Simulation summary

Cs$_2$SnBrF$_5$ (I4mm, no. 107), (213)-oriented surface by r²SCAN+rVV10 → surface formation energy 0.17 J m⁻²
YbPd$_2$Pb (Fm$\bar{3}$m, no. 225), (111)-oriented surface by r²SCAN+rVV10 → surface formation energy 1.41 J m⁻²
Pd2Pt7Sb2Te6 (Cm), (001) surface by r²SCAN+rVV10 → surface formation energy 0.57 J m⁻²
Ba2Si (Pnma), (001) surface by r²SCAN+rVV10 → surface formation energy 0.55 J m⁻²
AlB2-type ThSi$_2$, (20$\bar{2}$1)-oriented surface by PBE → surface formation energy 1.01 J m⁻²
Al$_3$BPN$_3$ (P3m1, no. 156), (11$\bar{2}$0)-oriented surface by r2SCAN → surface formation energy 1.98 J m⁻²
CaLa2PtGe2 (P21/m), (102) surface by r2SCAN → surface formation energy 0.85 J m⁻²
LiAc$_4$AsTe$_4$ (R$\bar{3}$m, no. 166), (0001)-oriented surface by r2SCAN → surface formation energy 0.18 J m⁻²
Hf$_3$Si$_2$N$_6$ (P$\bar{3}$m1, no. 164), (0001)-oriented surface by r2SCAN → surface formation energy 0.03 J m⁻²
ordered K$_{0.5}$Na$_{0.5}$N$_3$ (C2/m, no. 12), (100)-oriented surface by r²SCAN+rVV10 → surface formation energy 0.23 J m⁻²
LiHfGe (P4/nmm, no. 129), (001)-oriented surface by PBE → surface formation energy 1.04 J m⁻²
C49 HfSi$_2$, (010)-oriented surface by PBE → surface formation energy 1.68 J m⁻²
YOCl (R-3m), (0001) surface by r²SCAN+D4 → surface formation energy 0.08 J m⁻²
LiMgPtSn (F-43m), (110) surface by r2SCAN → surface formation energy 0.92 J m⁻²
BeInF$_3$ (Pca2$_1$, no. 29), (021)-oriented surface by r²SCAN+rVV10 (remark: perhaps lowered by a distortion) → surface formation energy 0.26 J m⁻²
InP, (331)-oriented surface by r²SCAN+rVV10 (remark: may be polar) → surface formation energy 1.08 J m⁻² [measured: InP (F-43m): surface energy 0.86 J/m² (single crystal, (110) face, indentation bend fracture)]
Mg$_2$Pt (Pnma, no. 62), (102)-oriented surface by r2SCAN → surface formation energy 1.05 J m⁻²
Na$_2$Ta$_3$Se$_6$ (P$\bar{6}$2m, no. 189), (0001)-oriented surface, terminated at a different atomic plane by PBE → surface formation energy 0.54 J m⁻²
PtGeAs (Pbca, no. 61), (010)-oriented surface by r²SCAN+rVV10 → surface formation energy 1.51 J m⁻²
Hf$_2$IrPt$_5$ (P$\bar{6}$2m, no. 189), (21$\bar{3}$0)-oriented surface by r2SCAN → surface formation energy 2.29 J m⁻²